Calculated properties

When monoclinic InNbO4(110) with a tetragonal TiAlN2(001) [rock salt (100)] overlayer is calculated with r2SCAN+rVV10 with HSE06 band edges (remark: this method failed a lab check: a barrier's change between two metals on one substrate), the n-type Schottky barrier is 1.18 eV and the p-type Schottky barrier is 3.69 eV.

We ran r2SCAN+rVV10 with HSE06 band edges on orthorhombic CaSO4(001) with a hexagonal HfB2(0001) overlayer (remark: this method failed a lab check: a barrier's change between two metals on one substrate) and found that its n-type Schottky barrier is 2.73 eV and its p-type Schottky barrier is 5.49 eV.

When an orthorhombic Pd2B(110)/monoclinic PrCuS2(001) stack is calculated with r2SCAN+rVV10 (remark: this method failed a lab check: work of separation), the interfacial work of separation is 1.53 J/m2.

We ran r2SCAN+rVV10 on Mo0.75W0.25S2 on PtSe2 and found that its binding energy Eb is 15.9 meV/Å^2, its interface spacing is 3.40 angstrom and its interface dipole (ID) is 0.0477 eV.

When Be3Hf/amorphous Al2O3 is calculated with r2SCAN meta-GGA (remark: a learned potential made the glass; this method failed a lab check: effective work function on HfO₂), the gate electrode EWF is 3.74 eV.

When beta-AlAsO4 is calculated with G0W0@r2SCAN (with r2SCAN's spin-orbit coupling added), the calculated min. direct gap (G0W0, incl. SOC) is 8.12 eV and the calculated Eg,dir − Eg (G0W0+SOC) is 0.00 eV.

We ran r2SCAN meta-GGA on TaGe2 on Si(110) and found that its interface energy per unit area is 0.908 J/m2.

We ran r2SCAN+rVV10 on a cubic TaC(100)/tetragonal RbAlF4(001) stack (remark: this method failed a lab check: work of separation) and found that its interfacial work of separation is 0.192 J/m2.

When a hexagonal Ta4AlC3(0001)/tetragonal AlGaAs2(112) [zincblende (110)] stack is calculated with r2SCAN+rVV10 (remark: this method failed a lab check: work of separation), the interfacial work of separation is 2.62 J/m2.

We ran r2SCAN+rVV10 with HSE06 band edges on Pnma Bi2S3(100) on R-3m SmSI(0001) (remark: 4f levels left out) and found that its hole barrier from the film into the substrate is 0.612 eV and its electron barrier from the substrate into the film is -0.938 eV.

When hexagonal SrCuAs(0001) on top of trigonal BaMg2Bi2(0001) is calculated with r2SCAN+rVV10 with HSE06 band edges, the hole barrier from the film into the substrate is -0.471 eV and the electron barrier from the substrate into the film is -0.517 eV.

When t-ZrO2(001) with an orthorhombic IrGe(001) overlayer is calculated with r2SCAN+rVV10 with HSE06 band edges (remark: this method failed a lab check: a barrier's change between two metals on one substrate), the n-type Schottky barrier is 1.38 eV and the p-type Schottky barrier is 4.31 eV.

When Pm-3m KZnF3(110) on Cmc21 ZrGeTe4(010) is calculated with r2SCAN+rVV10, the interfacial work of separation is 0.294 J/m2, the shortest distance across the interface is 2.85 angstrom and the dipole-induced potential shift at the interface is 0.324 eV.

We ran r2SCAN+rVV10 on a NiAl(110) coating on W2C(111) and found that its interfacial work of separation is 3.01 J/m2, its work of adhesion (limited to the metal's work of cohesion) is 3.01 J/m2 and its equilibrium interface separation deq is 1.78 angstrom.

We ran r2SCAN+rVV10 on 1L-CF/1L-BiTeCl and found that its binding energy Eb is 10.7 meV/Å^2 and its interface spacing is 2.91 angstrom.

We ran r2SCAN+rVV10 on Fm-3m NbN(100) on Pmc21 AlGaN2(010) [wurtzite (10-10)] and found that its shortest distance across the interface is 1.94 angstrom and its dipole-induced potential shift at the interface is -1.21 eV.

We ran r2SCAN+rVV10 with HSE06 band edges on orthorhombic Bi2MoO6(100) on top of cubic AlAs(110) and found that its hole barrier from the film into the substrate is -2.60 eV and its electron barrier from the substrate into the film is -1.54 eV.

We ran r2SCAN+rVV10 with HSE06 band edges on 1L-PbI2 contacted by CoSi2(111) (remark: this method failed a lab check: a barrier's change between two contacts, against spectra) and found that its p-type Schottky barrier is 1.87 eV.

When P63/mmc AuSn(10-10) on P-6m2 NbN(10-10) is calculated with r2SCAN+rVV10, the interfacial work of separation is 1.08 J/m2, the shortest distance across the interface is 2.20 angstrom and the work function difference (film minus the substrate) is -1.23 eV.

We ran r2SCAN+rVV10 with HSE06 band edges on tetragonal AgIn5Se8(001) with a face-centered cubic Pt(110) overlayer (remark: this method failed a lab check: a barrier's change between two metals on one substrate) and found that its n-type Schottky barrier is 0.831 eV and its p-type Schottky barrier is 0.350 eV.

When cubic ZnTe(111)B with a rhombohedral Ti2O3(0001) overlayer is calculated with r2SCAN+rVV10 with HSE06 band edges (remark: this method failed a lab check: a barrier's change between two metals on one substrate), the n-type Schottky barrier is 0.579 eV and the p-type Schottky barrier is 1.45 eV.

When a cubic ZnTe(111)B/α-Li2O(111) stack is calculated with r2SCAN+rVV10, the interfacial work of separation is 0.718 J/m2, the shortest distance across the interface is 1.87 angstrom and the dipole-induced potential shift at the interface is 1.97 eV.

When a tetragonal WSi2(001)/wurtzite-stannite Cu2HgSiSe4(010) stack is calculated with r2SCAN+rVV10 (remark: this method failed a lab check: work of separation), the interfacial work of separation is 1.10 J/m2.

We ran HSE06 with r2SCAN's spin-orbit shift on 1L-ZrNCl/1L-MoTe2 and found that its calculated Eg(bottom layer) is 1.37 eV and its calculated Eg(top layer) is 2.88 eV.

When the (0001) MAX-phase Ti2GeC surface is calculated with r2SCAN meta-GGA, the surface energy is 2.63 J/m2.

When trigonal SnS2(0001) on top of orthorhombic SrV2O6(001), lattice match 2 is calculated with r2SCAN+rVV10 with HSE06 band edges, the hole barrier from the film into the substrate is 0.711 eV and the electron barrier from the substrate into the film is -1.21 eV.

When Sn(100) on VN(001) (rock salt structure) is calculated with r2SCAN+rVV10, the interfacial work of separation is 1.14 J/m2, the work of adhesion (limited to the metal's work of cohesion) is 1.14 J/m2, the contact angle θ is 22.1 degrees and the equilibrium interface separation deq is 2.75 angstrom.

When SiO2(110) (I-42d) on top of orthorhombic Si2CN4(100) is calculated with r2SCAN+rVV10 with HSE06 band edges, the hole barrier from the film into the substrate is -1.73 eV and the electron barrier from the substrate into the film is 0.326 eV.

When β-Al0.75In0.25GaO3/β-Al0.5Ga1.5O3 on β-Ga2O3(−201) is calculated with a dielectric-dependent hybrid+SOC (remark: this method failed a lab check: barrier for holes), the hole barrier from the first layer into the second layer is 0.0747 eV.

We ran r2SCAN+rVV10 with HSE06 band edges on Pnna BiNbO4(010) on Fdd2 PdF4(100) and found that its hole barrier from the film into the substrate is 1.13 eV and its electron barrier from the substrate into the film is 2.32 eV.

When hexagonal LaBr3(10-11) with a tetragonal Mo2B(211) overlayer is calculated with r2SCAN+rVV10 with HSE06 band edges (remark: this method failed a lab check: a barrier's change between two metals on one substrate), the n-type Schottky barrier is 1.58 eV and the p-type Schottky barrier is 2.82 eV.

When orthorhombic Si2CN4(100) on top of cubic Sc2O3(100) is calculated with r2SCAN+rVV10 with HSE06 band edges, the hole barrier from the film into the substrate is 0.339 eV and the electron barrier from the substrate into the film is 0.422 eV.